At the harmonic transition-state theory on optB88-vdW//rev-vdW-DF2 level, CCCHCCC* dissociation into CHCCC* and C2* on Mo(321) (remark: the same calculation in rev-vdW-DF2 missed its lab check on barriers) shows a log10 of the forward rate constant in s⁻¹ at 200 °C of 5.2, a log10 of the forward rate constant in s⁻¹ at 300 °C of 6.6, a log10 of the forward rate constant in s⁻¹ at 400 °C of 7.6 and a log10 of the reverse rate constant in s⁻¹ at 300 °C, per site at unit coverages of 1.1.

According to harmonic transition-state theory on optB88-vdW//rev-vdW-DF2, the reaction Ru(acac)2* + O* → Ru(acac)* + CH3C(O)2CHC(CH3)O* on Ru(10-15) (acac: acetylacetonate) (remark: the same calculation in rev-vdW-DF2 missed its lab check on barriers; a much lower path may exist) has a 200 °C forward rate constant per site at unit coverages, log10(k/s⁻¹) of -13.7, a 300 °C forward rate constant per site at unit coverages, log10(k/s⁻¹) of -9.2, a 400 °C forward rate constant per site at unit coverages, log10(k/s⁻¹) of -6.0 and a log10 of the reverse rate constant in s⁻¹ at 300 °C, per site at unit coverages of -4.0.